{"formula": "an isolated pair of neutral Sc and Zr atoms", "case": "lowest electronic state found, spin-unrestricted", "xc": "scalar-relativistic r2SCAN", "spin-squared expectation value ⟨S²⟩ at 0.25 Å": 0.86, "spin-squared expectation value ⟨S²⟩ at 0.3 Å": 8.75, "spin-squared expectation value ⟨S²⟩ at 0.35 Å": 3.76, "spin-squared expectation value ⟨S²⟩ at 0.4 Å": 3.76, "spin-squared expectation value ⟨S²⟩ at 0.45 Å": 3.76, "spin-squared expectation value ⟨S²⟩ at 0.5 Å": 0.77}
{"formula": "cubic RuAl", "sg": "Pm-3m, cubic", "case": "step (edge ∥ [011]) on the (100) surface (Al termination), unreconstructed, one layer high, from the vicinal (6 -1 1) surface with terraces 12.6 Å wide, third lowest-energy edge termination in PBEsol at midway chemical potentials, whose least coordinated atom is Al with 7 neighbours, with 1 fewer Al atom per period than the crystal and its terraces would have", "xc": "LDA on rescaled PBEsol geometries", "remark": "such dipoles came out smaller than the few measured ones", "step-induced dipole moment μ per edge repeat (μ > 0 lowers the work function) [D]": -0.928}